Simulation summary

With HSE06+SOC, we obtain for CB electrons in ordered Mg₀.₂₅Zn₀.₇₅Se [I4̄2m] a Seebeck coefficient (1e+18 cm⁻³ doping, 300 K) of -257 μV K⁻¹, a Seebeck coefficient (1e+19 cm⁻³ doping, 300 K) of -95 μV K⁻¹ and a Seebeck coefficient (1e+20 cm⁻³ doping, 300 K) of -25 μV K⁻¹.
With r2SCAN+SOC, we obtain for CB electrons in SnCdCuAgSe₄ [I4̄] (remark: The undoped crystal's own electrons and holes change the coefficient by 10 μV/K or more up to 10¹⁸ per cm³ at 300 K, up to 10¹⁹ at 600 K and up to 10¹⁹ at 900 K, and the second set's often at heavier doping and lower temperature too. Those values hang on the gap, and on giving electrons and holes the same relaxation time. r2SCAN usually makes a gap too narrow. HSE06 gives these bands a gap of 0.56 eV) a Seebeck coefficient (1e+18 cm⁻³ doping, 300 K) of -85 μV K⁻¹ and a Seebeck coefficient (1e+19 cm⁻³ doping, 300 K) of -51 μV K⁻¹.